Computed values

- RbF, two-dimensional crystal: vdW-DF-cx VBM depth below vacuum 5.32 eV
- HfSTe, two-dimensional crystal: r2SCAN VBM depth below vacuum 4.91 eV
- ordered GeSe0.5Te0.5, two-dimensional crystal: HSE06@PBE VBM depth below vacuum 4.33 eV
- In3Se2S, two-dimensional crystal, +1% in-plane biaxial strain: PBEsol (remark: doubtful) VBM depth below vacuum 6.13 eV
- ZrPtSe2Te2, two-dimensional crystal, +1.5% in-plane biaxial strain: r2SCAN (remark: doubtful) VBM depth below vacuum 5.15 eV
- SnSe, two-dimensional crystal, +1.2% in-plane biaxial strain: PBE VBM depth below vacuum 4.51 eV
- SnZrS2Se2, two-dimensional crystal, keeping the SnPtS2Se2 lattice: HSE03 VBM depth below vacuum 6.22 eV
- CoNiBr4, two-dimensional crystal: HSE03 VBM depth below vacuum 7.05 eV
- H2FeO2, two-dimensional crystal, -0.5% in-plane biaxial strain: r2SCAN+rVV10 VBM depth below vacuum 1.24 eV
- In2SeS, sheet, +2.4% biaxial strain in its plane: PBE (remark: doubtful) VBM depth below vacuum 6.12 eV
- ordered W0.5Mo0.5O3, two-dimensional crystal, -0.8% in-plane biaxial strain: HSE06@PBE (remark: doubtful) VBM depth below vacuum 9.24 eV
- BiSbSTe2, sheet, +1% biaxial strain in its plane: revPBE VBM depth below vacuum 5.24 eV